Simulation summary

At the PBEsol level, Cu2MnSiSe4 in Fmm2 (remark: doubtful) shows a m_e* of 0.28 m0.
According to r2SCAN, BaBeO4Sn in Cm, monoclinic has a m_e* of 0.47 m0.
According to PBEsol, AlCuHg2S4 in I-4, tetragonal (remark: doubtful: the gap is so narrow that the bands may be inverted) has a m_e* of 0.05 m0.
According to WC, NaBaHgBi in F-43m has a m_e* of 0.16 m0.
According to PBEsol, AlPS4 in I-4, tetragonal has a m_e* of 0.73 m0.
At the PBEsol level, Zn5Tl2S8 in I-4m2 shows a m_e* of 0.12 m0.
According to r2SCAN+D3(BJ)-ATM, Ba3NbO9SrTa in P3m1, trigonal has a m_e* of 0.91 m0.
At the r2SCAN level, Na2ScTe4Y in P2/m, monoclinic (remark: doubtful) shows a m_e* of 0.60 m0.